Task: estimate the r²SCAN result for F₂LiOV (No. 15).
Answer: net magnetic moment μ 0.00 μ_B/atom

Q: What does GGA-PBEsol give for FePt₃ (No. 65)?
A: The net magnetic moment μ is 1.00 μ_B/atom.
Experimentally, FePt3 (disordered, Fm-3m) has a saturation moment per atom of 1 μB (disordered by plastic deformation, 24.9 at.% Fe).

Q: What does RPBE+U give for FeH₂O₅Se (No. 15)?
A: The net magnetic moment μ is 0.44 μ_B/atom.

Task: estimate the PBE+U result for NbO₂₀Ta₃V₄ (No. 6).
Answer: net magnetic moment μ 0.00 μ_B/atom

Q: What does r²SCAN give for β-AuMn (+1.5% isotropic strain within the (111) plane)?
A: The net magnetic moment μ is 0.00 μ_B/atom.

Task: estimate the LDA result for Sc₆Te₂Ti (No. 189) (using the Sc₆NiTe₂ cell parameters).
Answer: net magnetic moment μ 0.01 μ_B/atom

Task: estimate the GGA-PBE result for NaScMn4As4 (C2/m) (+2% biaxial strain in the (010) plane, other dimensions held).
Answer: net magnetic moment μ 0.77 μ_B/atom

Q: What does r²SCAN give for CrHO₂ (No. 87)?
A: The net magnetic moment μ is 0.75 μ_B/atom.

Task: estimate the r²SCAN result for CoIr2 (P-3m1) (+3% biaxial strain in the (0001) plane).
Answer: net magnetic moment μ 0.64 μ_B/atom

Task: estimate the AM05 result for CsCl-type FeRh.
Answer: net magnetic moment μ 2.11 μ_B/atom
In experiments on FeRh (Pm-3m), the saturation moment per atom is 1.85 μB (CsCl-type, polycrystal, 52.0 at.% Rh; high-temperature ferromagnetic phase, extrapolated to 0 K, magnetization).

Task: estimate the GGA-PBEsol result for MnO (No. 26).
Answer: net magnetic moment μ 0.00 μ_B/atom

Q: What does r²SCAN give for Ca₆Cr₅O₁₅ (No. 1)?
A: The net magnetic moment μ is 0.08 μ_B/atom.

Task: estimate the GGA-PBEsol result for FeMnSb (No. 129) (using the MnFeAs cell parameters).
Answer: net magnetic moment μ 0.00 μ_B/atom

Task: estimate the LDA result for CoNiRu₂ (No. 166).
Answer: net magnetic moment μ 0.18 μ_B/atom

Q: What does GGA-PBE give for NiSbV (No. 216)?
A: The net magnetic moment μ is 0.66 μ_B/atom.

Task: estimate the GGA-PBE result for Co₃Ge₂Hf₃Si (No. 189) (remark: doubtful).
Answer: net magnetic moment μ 0.06 μ_B/atom